Calculations on InS in Pnnm with DFT (r2SCAN) yield an electron band mass of 0.36 m₀. In experiments on it, the electron mass is 0.4 m_e (orthorhombic).

Calculations on Al$_2$NbVO$_8$ in F-43m (superlattice with 1/1 periodicity) with MS2 (remark: doubtful) yield an electron band mass of 6.03 m₀.

Calculations on BaSrGaNbO$_6$ in R-3m (superlattice with 2/2 periodicity) with r2SCAN+rVV10 (remark: doubtful) yield an electron band mass of 1.42 m₀.

Calculations on chalcopyrite CdSiAs2 in I-42d with mBJ yield an electron band mass of 0.11 m₀.

With BLYP, we obtain for Re₂AlGaSi₂ in No. 99 ((1+1) SL) an electron band mass of 0.61 m₀.

Calculations on LiTaO$_2$ in P6$_3$/mmc with DFT (r2SCAN) (remark: doubtful) yield an electron band mass of 1.63 m₀.

With DFT (r2SCAN), we obtain for V$_2$CoIrNi$_2$Si$_6$ in Pm (superlattice with 1/1 periodicity) (remark: doubtful: the gap is so narrow that the bands may be inverted) an electron band mass of 4.39 m₀.

With PBEsol+D3(BJ), we obtain for RbKAuP in Ama2 an electron band mass of 0.36 m₀.

With DFT (r2SCAN), we obtain for Mg$_2$HgAs$_2$ in P3m1 (remark: doubtful: the gap is so narrow that the bands may be inverted) an electron band mass of 0.19 m₀.

Calculations on NaAgCu$_2$Zr$_2$S$_6$ in C2/m (superlattice with 2/2 periodicity) with DFT (r2SCAN) (remark: doubtful) yield an electron band mass of 0.65 m₀.

With WC, we obtain for Ba₃STeSe in P2/m ((1+1) SL) (remark: doubtful) an electron band mass of 0.33 m₀.

With hybrid DFT (HSE06), we obtain for LaAgCdP$_2$ in P3m1 an electron band mass of 0.38 m₀.

With DFT (r2SCAN), we obtain for Al$_4$Se$_3$STe$_2$ in Cm (remark: doubtful) an electron band mass of 0.42 m₀.

Calculations on Ca$_2$MoSeO$_8$ in I-4 (superlattice with 1/1 periodicity) with SG4 (remark: doubtful) yield an electron band mass of 5.29 m₀.

Calculations on SnS$_2$ in I-42d with mBJ yield an electron band mass of 0.61 m₀.

With r2SCAN+rVV10, we obtain for Sn2SeS in Pm (3 + 3 superlattice) an electron band mass of 0.23 m₀.

With DFT (r2SCAN), we obtain for MgAlGaSe$_4$ in P222 (superlattice with 3/3 periodicity) an electron band mass of 0.23 m₀.

With DFT (LDA), we obtain for KAlO$_2$ in P6$_3$/mmc an electron band mass of 0.48 m₀.

Calculations on CsRbAg2Cd2Se4 in P-4m2 (2 + 2 superlattice) with DFT (r2SCAN) yield an electron band mass of 0.19 m₀.

Calculations on In2SeSH2 in P1 (1 + 1 superlattice) with MS0 yield an electron band mass of 0.31 m₀.

With DFT (r2SCAN), we obtain for Rb$_2$AlGaS$_4$ in Pm (superlattice with 2/2 periodicity) an electron band mass of 0.43 m₀.

With DFT (r2SCAN), we obtain for SrCaO2 in R-3m (2 + 2 superlattice) an electron band mass of 0.55 m₀.

Calculations on CdCN$_2$ in R-3m with hybrid DFT (HSE06) (remark: doubtful) yield an electron band mass of 0.70 m₀.

Calculations on SrCaGe$_2$O$_6$ in Pmma (superlattice with 2/2 periodicity) with HISS yield an electron band mass of 0.25 m₀.